We ran RPBE on NbSi2 [P6222] (C40 structure, in shear on (11-20) along [0001], other stresses relaxed) and found that its shear stress based on instantaneous area at a shear strain γ of 1.4% is 1.83 GPa, its shear stress based on instantaneous area at a shear strain γ of 3.5% is 4.56 GPa, its shear stress based on instantaneous area at a shear strain γ of 7% is 8.99 GPa, its shear stress based on instantaneous area at a shear strain γ of 10.5% is 13.2 GPa, its shear stress based on instantaneous area at a shear strain γ of 14% is 16.8 GPa and its shear stress based on instantaneous area at a shear strain γ of 17.5% is 19.7 GPa.
When AlAs [F-43m] (under a constant hydrostatic tension of 2 GPa, in shear on (111) along [11-2], other stresses relaxed, stress and strain counted from the hydrostatic state) is calculated with PBEsol, the shear stress based on instantaneous area at a shear strain γ of 21% is 4.42 GPa, the shear stress based on instantaneous area at a shear strain γ of 24.5% is 4.77 GPa, the shear stress based on instantaneous area at a shear strain γ of 28% is 5.03 GPa, the shear stress based on instantaneous area at a shear strain γ of 31.5% is 5.15 GPa, the shear stress based on instantaneous area at a shear strain γ of 35% is 5.19 GPa and the shear stress based on instantaneous area at a shear strain γ of 38.5% is 5.11 GPa.